formula, space group, system, method, result
Ni₂Co₃Pd, "P-6m2, no. 187", "-1.5% (11-20) biaxial strain, out-of-plane dimension fixed", r2SCAN+rVV10, magnetic moment 1.2 Bohr magnetons per atom
LaCoPoO₆, "P312, no. 149", (0001) plane strained biaxially by +3%, PBEsol, computed VBM–CBM gap 0.5 eV
BaGa₂Se₄, "Cccm, no. 66", -, HSE06, computed VBM–CBM gap 2.9 eV
RbBeCl₃, "Cmc2₁, no. 36", under uniaxial strain of +2.4% in the [001] direction, HSE06, computed minimum direct band gap 6.773 eV
Zn₄InHg₃Al₄, "I4mm, no. 107", -, r2SCAN, atomic volume 19 Å³ per atom
CuSiAsTe, "R3m, no. 160", -, r2SCAN, DOS within ~0.2 eV of E_F 0.248 states/eV per atom; mean Fermi velocity ⟨v_F⟩ 3.951 10⁵ m/s
Te₂P₂Se, "R-3m, no. 166", -, MACE-MPA-0+D3(BJ) (machine-learned potential), atomic volume 23 Å³ per atom
RuIr, "P4/nmm, no. 129", same cell size and shape as RuNi, HSEsol, DOS within ~0.2 eV of E_F 0.621 states/eV per atom; mean Fermi velocity ⟨v_F⟩ 8.707 10⁵ m/s